| Compound | Space group | System | Functional | Remark | Result |
|---|---|---|---|---|---|
| tetragonal Al2GaInSb4 | P-4m2, No. 115 | at 2 GPa | DFT-PBEsol | - | lowest optical phonon frequency at Γ (imaginary shown as negative) 34.46 cm⁻¹; Tr(κ_L)/3 at 300 K 12.37 W/(m·K); in-plane (⊥ c) lattice thermal conductivity at 300 K 13.51 W/(m·K); c-axis lattice thermal conductivity at 300 K 10.09 W/(m·K); lattice thermal conductivity (κ_xx + κ_yy + κ_zz)/3 at 300 K with one isotope per element 12.48 W/(m·K) |
| tetragonal K2Se4TlV | I-42m, No. 121 | -1% uniaxial strain along [001] | DFT-PBEsol | without LO-TO splitting | highest optical phonon frequency at Γ 374 cm⁻¹ |
| Ca2ZnO3 | C2/m | - | DFT-r2SCAN | - | average volume per atom 12.3 Å³ per atom |
| hexagonal B8InTa3 | P6/mmm, No. 191 | - | DFT-PBEsol | without LO-TO splitting | highest optical phonon frequency at Γ 847 cm⁻¹ |
| Cr2MoFe | R-3m | - | AM05 | - | net spin moment 0.00 μB per atom |
| SnGe2 | P-3m1 | - | DFT-PBEsol | - | average DOS within approximately ±0.2 eV of the Fermi level 0.059 states/eV per atom |
| chalcopyrite MgSiP2 | I-42d | - | DFT-r2SCAN | without LO-TO splitting | highest optical phonon frequency at Γ 481 cm⁻¹ |
| cubic MoNbV4 | F-43m, No. 216 | - | DFT-r2SCAN | - | electron-phonon coupling constant λ 0.141; electronic MFP λ_e (T = 300 K) 15.02 nm |